Simulation summary

DFT-PBEsol predicts that Ti diffusion along the coincidence interface of Mo(110) with Ta-terminated WC-type TaN(0001) (matched at 15:14 surface cells, rotated by 0.4°, TaN strained by 1.4% and -0.7%) (remark: the same calculation in r2SCAN missed its lab check; an idealized interface) has a vacancy-mediated migration barrier of substitutional Ti on Mo sites along [1̄11], as an Ti–vacancy pair of 1.82 eV and a vacancy-mediated migration barrier of substitutional Ti on Mo sites along [11̄2], as an Ti–vacancy pair of 1.47 eV.